ωB97M-V//ωB97X-D3(BJ) run on gas-phase reaction GaCl2(NiPr2)⁻ → GaCl(NiPr2)⁻ + Cl (remark: not checked against measurements) finished: dissociation energy at 0 K = 3.20 eV
ωB97M-V//ωB97X-D3(BJ) run on gas-phase dissociation NbF5(NMe3)⁺ (in loosely held pieces) → NbF5⁺ + NMe3 (remark: not checked against measurements) finished: dissociation energy at 0 K = 5.80 eV